First-principles data

Task: estimate the r2SCAN+U result for CrSc5Fe3Cu3O15 (space group P31m, No. 157).
Answer: density 4.56 g/cm3 and formation energy with respect to competing phases 41 meV atom⁻¹

Task: estimate the r2SCAN+U+rVV10 result for bismuth nickel oxide (Bi2Ni2O5) (space group P-1, No. 2).
Answer: volume 14.2 Å^3/atom

Task: estimate the r2SCAN meta-GGA result for Ag2PtO3 (space group C2/m).
Answer: total magnetic moment per atom 0.00 μB per atom

Task: estimate the r2SCAN+rVV10 result for Rb12GaGe4VS18 (space group Cm, No. 8).
Answer: total magnetic moment per atom 0.00 μB per atom

Q: What does anisotropic Eliashberg theory in r2SCAN give for ThZr5Ni2 intermetallic (space group Amm2, No. 38)?
A: The anisotropic Eliashberg Tc (r2SCAN) is 9.6 K.

Q: What does r2SCAN+U give for Mo2CsBr6Cl (space group I4_1/amd, No. 141)?
A: The volume is 31.3 Å^3/atom.

Q: What does r2SCAN meta-GGA give for Sc5Pt2Bi intermetallic (space group I4/mcm, No. 140)?
A: The modulus of rigidity (G) is 17 GPa and the tensile modulus is 46 GPa.

Task: estimate the r2SCAN+rVV10 result for ZrSbAs (space group Pnma, No. 62).
Answer: heat of formation -0.74 eV atom⁻¹

Task: estimate the r2SCAN+rVV10 result for the (011) surface plane of lithium thallium bromide (LiTlBr4) (space group P2_1/c, No. 14).
Answer: ionization potential 7.43 eV

Q: What does r2SCAN+rVV10, by a search for non-collinear orders give for Fe3Zn10P11S36 (space group P1, No. 1)?
A: The total magnetization from a noncollinear calculation is 2.06 μB per formula unit.

Q: What does r2SCAN meta-GGA give for the (111) surface of Co2SiO4 (space group Fddd)?
A: The surface energy per unit area is 0.62 J/m^2.

Task: estimate the r2SCAN meta-GGA result for zinc tantalum nitride (ZnTa2N4) (space group P2_12_12_1, No. 19).
Answer: density 9.59 g/cm3, formation energy with respect to competing phases 25 meV atom⁻¹ and cohesive energy Ec 6.22 eV atom⁻¹

Task: estimate the r2SCAN meta-GGA result for tantalum arsenide (TaAs2) (space group Immm, No. 71).
Answer: total magnetic moment per atom 0.00 μB per atom

Q: What does r2SCAN meta-GGA give for FeNi2Al3 intermetallic (space group P-3m1, No. 164)?
A: The volume is 11.8 Å^3/atom.

Task: estimate the r2SCAN+U result for strontium lanthanum aluminum oxide (Sr2LaAlO5) (space group C2, No. 5) (spin polarization neglected).
Answer: density 5.61 g/cm3

Q: What does r2SCAN meta-GGA give for Mn2CoZn intermetallic (space group P4/mmm, No. 123)?
A: The volume is 13.1 Å^3/atom.

Q: What does r2SCAN meta-GGA give for strontium cadmium hafnium oxide (SrCdHf2O6) (space group Pmc2_1, No. 26)?
A: The total magnetic moment per atom is 0.00 μB per atom.

Task: estimate the r2SCAN meta-GGA result for barium yttrium titanium oxide (BaY2TiO6) (space group P2_1, No. 4).
Answer: total magnetic moment per atom 0.00 μB per atom

Task: estimate the r2SCAN+rVV10 result for GeTaWS7 (space group Pm, No. 6).
Answer: volume 20.8 Å^3/atom

Q: What does r2SCAN meta-GGA give for Nb2VS4 (space group Pnnm)?
A: The density is 5.01 g/cm3, the formation energy with respect to competing phases is -4 meV atom⁻¹, the cohesive energy Ec is 5.56 eV atom⁻¹ and the total density of states (TDOS) at EF is 0.09 per eV per atom.

Task: estimate the r2SCAN+rVV10 result for copper aluminum telluride (CuAlTe4) (space group P2_1/c, No. 14) (spin polarization neglected).
Answer: volume 30.1 Å^3/atom

Task: estimate the r2SCAN meta-GGA result for the (101) surface of Mn4Pd2Cu2N (space group I4/mmm).
Answer: surface energy per unit area 1.63 J/m^2

Task: estimate the r2SCAN meta-GGA result for the (10-1) surface of pseudowollastonite-type BaGeO3 (space group C2/c).
Answer: ionization potential 6.17 eV

Task: estimate the r2SCAN meta-GGA result for TiGeF6 (space group R-3, No. 148).
Answer: volume 17.4 Å^3/atom

Task: estimate the r2SCAN+U result for LiYVO4 (space group P-421m).
Answer: total magnetic moment per atom 0.00 μB per atom

Task: estimate the r2SCAN meta-GGA result for nickel silicide (NiSi) (space group Pmmn, No. 59).
Answer: modulus of rigidity (G) 81 GPa and tensile modulus 212 GPa
Measurements on NiSi (Pnma) find a Young's modulus of 132 GPa (average for polycrystalline thin film).

Task: estimate the r2SCAN meta-GGA result for the (10-10) surface plane of nickeline (NiAs) (spin polarization neglected).
Answer: workfunction 4.93 eV

Task: estimate the r2SCAN meta-GGA result for molybdenum cobalt nickel silicide (Mo2CoNi3Si3) (space group Pnma, No. 62).
Answer: volume 12.2 Å^3/atom

Q: What does r2SCAN+rVV10 give for yttrium bismuth tin oxide (YBiSnO6) (space group P-1, No. 2)?
A: The volume is 12.7 Å^3/atom.

Task: estimate the r2SCAN meta-GGA result for hafnium iron carbide (Hf2FeC2) (space group I4/mmm, No. 139) (remark: the magnetic order is undecided).
Answer: maximum atomic magnetic moment μ_max 2.28 Bohr magnetons, μ0M 0.40 T, absolute value of the spin polarization at EF 16 % and magnetic energy difference ΔE = E_other − EFM (lowest-energy other order) 3 meV per magnetic atom

Task: estimate the r2SCAN meta-GGA result for TmScS3 (space group R3c).
Answer: volume 22.6 Å^3/atom

Task: estimate the r2SCAN meta-GGA result for Ca2Lu3Co5C5 (space group P42).
Answer: maximum atomic magnetic moment μ_max 1.48 Bohr magnetons, μ0M 0.00 T, absolute value of the spin polarization at EF 0.00 % and magnetic energy difference ΔE = E_other − EFM (lowest-energy other order) -53 meV per magnetic atom